Compound & Symmetry & System & Method & Remark & Result \\
\hline
cubic TaCoSr$_2$O$_6$ & Fm-3m, #225 & Ir atom occupying a Co lattice site, on 1 of 4 sublattice sites & PBEsol+DMFT & - & largest persistent d-electron local moment in the paramagnet 2.728 Bohr magnetons; largest instantaneous d-electron local moment 2.776 Bohr magnetons \\
NiAs-type cobalt monoantimonide & - & (11-20) face, slab thickness = 5.7 Å & PBEsol+DMFT & - & largest persistent d-electron local moment in the paramagnet 0.730 Bohr magnetons; largest instantaneous d-electron local moment 1.526 Bohr magnetons; quasiparticle mass enhancement factor m*/m$_{b}$ 2.128 \\
Rh3Co4 & R3m & (11-20) surface, 3.9 Å film & PBEsol+DMFT & - & largest persistent d-electron local moment in the paramagnet 1.361 Bohr magnetons; largest instantaneous d-electron local moment 1.825 Bohr magnetons; quasiparticle mass enhancement factor m*/m$_{b}$ 2.921 \\
LaCr$_{6}$S$_{8}$ & #148 & $\mathrm{B_{i}}^{×}$, 30-site supercell & PBEsol+DMFT & - & largest persistent d-electron local moment in the paramagnet 0.322 Bohr magnetons; largest instantaneous d-electron local moment 1.998 Bohr magnetons \\
Hf$_{3}$Ti$_{2}$N$_{5}$ & #139 & - & PBEsol+DMFT & - & largest persistent d-electron local moment in the paramagnet 0.168 Bohr magnetons; largest instantaneous d-electron local moment 1.465 Bohr magnetons; quasiparticle mass enhancement factor m*/m$_{b}$ 1.185 \\
CoTi$_{2}$S$_{4}$ & #12 & (001) face, slab thickness = 10.2 Å & PBEsol+DMFT & - & largest persistent d-electron local moment in the paramagnet 0.751 Bohr magnetons; largest instantaneous d-electron local moment 1.549 Bohr magnetons; quasiparticle mass enhancement factor m*/m$_{b}$ 2.030 \\
LaFe$_{2}$Si & - & (11-20) film, thickness: approx. 8 Å, indexing: ordered cell, substitution: Os for outermost Fe & PBEsol+DMFT & - & largest persistent d-electron local moment in the paramagnet 1.327 Bohr magnetons; largest instantaneous d-electron local moment 2.090 Bohr magnetons; quasiparticle mass enhancement factor m*/m$_{b}$ 2.772 \\
Ta$_{3}$Nb$_{2}$V$_{2}$N$_{7}$ & #156 & $\mathrm{Sn_{Nb}}$ (site 1 of 2), 25% Sn-doped & PBEsol+DMFT & - & largest persistent d-electron local moment in the paramagnet 0.303 Bohr magnetons; largest instantaneous d-electron local moment 1.690 Bohr magnetons \\
MnFe2CuTe4 & P-42m & - & PBEsol+DMFT & not the ground state & largest persistent d-electron local moment in the paramagnet 3.037 Bohr magnetons; largest instantaneous d-electron local moment 3.334 Bohr magnetons \\
PdAu$_{2}$ & #166 & (11-20) face, slab thickness = 4.3 Å & PBEsol+DMFT & - & largest persistent d-electron local moment in the paramagnet 0.096 Bohr magnetons; largest instantaneous d-electron local moment 0.647 Bohr magnetons; quasiparticle mass enhancement factor m*/m$_{b}$ 1.067 \\
YRh$_{2}$As$_{2}$ & #129 & - & PBEsol+DMFT & - & largest persistent d-electron local moment in the paramagnet 0.112 Bohr magnetons; largest instantaneous d-electron local moment 1.205 Bohr magnetons; quasiparticle mass enhancement factor m*/m$_{b}$ 1.081 \\
MnFeAl$_{4}$ & #123 & - & PBEsol+DMFT & - & largest persistent d-electron local moment in the paramagnet 1.038 Bohr magnetons; largest instantaneous d-electron local moment 2.082 Bohr magnetons \\
Cs$_{4}$CrSe$_{4}$ & #121 & - & PBEsol+DMFT & - & largest persistent d-electron local moment in the paramagnet 2.249 Bohr magnetons; largest instantaneous d-electron local moment 2.678 Bohr magnetons \\
Ru2PtAl3 & Cmmm & - & PBEsol+DMFT & - & largest persistent d-electron local moment in the paramagnet 0.055 Bohr magnetons; largest instantaneous d-electron local moment 1.355 Bohr magnetons; quasiparticle mass enhancement factor m*/m$_{b}$ 1.089 \\
Hf$_{6}$VSb$_{2}$ & #189 & - & PBEsol+DMFT & - & largest persistent d-electron local moment in the paramagnet 0.258 Bohr magnetons; largest instantaneous d-electron local moment 1.881 Bohr magnetons; quasiparticle mass enhancement factor m*/m$_{b}$ 1.067 \\
CrRh$_{6}$Ga & #123 & - & PBEsol+DMFT & - & largest persistent d-electron local moment in the paramagnet 1.113 Bohr magnetons; largest instantaneous d-electron local moment 2.394 Bohr magnetons \\
MnFe2ZnN & P4/mmm & neutral Mn-on-Zn antisite, 30-atom cell & PBEsol+DMFT & - & largest persistent d-electron local moment in the paramagnet 3.884 Bohr magnetons; largest instantaneous d-electron local moment 3.980 Bohr magnetons \\
In3S4 & I41/amd & V substituting for In (6-fold site), 1 in 12 & PBEsol+DMFT & - & largest persistent d-electron local moment in the paramagnet 2.690 Bohr magnetons; largest instantaneous d-electron local moment 2.913 Bohr magnetons \\
D019 Co3Pt & P63/mmc & - & PBEsol+DMFT & - & largest persistent d-electron local moment in the paramagnet 0.982 Bohr magnetons; largest instantaneous d-electron local moment 1.696 Bohr magnetons \\
CrRh$_{3}$ & #221 & - & PBEsol+DMFT & - & largest persistent d-electron local moment in the paramagnet 1.658 Bohr magnetons; largest instantaneous d-electron local moment 2.636 Bohr magnetons \\
Fe$_{3}$Co$_{8}$Ni$_{2}$ & #12 & - & PBEsol+DMFT & - & largest persistent d-electron local moment in the paramagnet 1.915 Bohr magnetons; largest instantaneous d-electron local moment 2.419 Bohr magnetons \\
SrMnZrN$_{3}$ & #11 & (001) face, slab thickness = 14.6 Å & PBEsol+DMFT & - & largest persistent d-electron local moment in the paramagnet 1.885 Bohr magnetons; largest instantaneous d-electron local moment 2.567 Bohr magnetons \\
Co3Ni4Cu & P4mm & Pt substituting for Ni (next to 4 Cu and 8 Ni), 25% Pt & PBEsol+DMFT & - & largest persistent d-electron local moment in the paramagnet 1.249 Bohr magnetons; largest instantaneous d-electron local moment 1.742 Bohr magnetons \\
RuCo$_{2}$Ni$_{2}$ & #12 & (001) face, slab thickness = 10.6 Å & PBEsol+DMFT & - & largest persistent d-electron local moment in the paramagnet 1.403 Bohr magnetons; largest instantaneous d-electron local moment 1.803 Bohr magnetons; quasiparticle mass enhancement factor m*/m$_{b}$ 2.865 \\